Simulation summary

Q: What does r2SCAN give for monoclinic Pr2Ta2O7Cl2 (space group C2/m) (at 600 kelvin)?
A: The frequency at which the normalised accumulated lattice thermal conductivity reaches 50% is 70 1/cm and the frequency at which the normalised accumulated lattice thermal conductivity reaches 90% is 284 1/cm.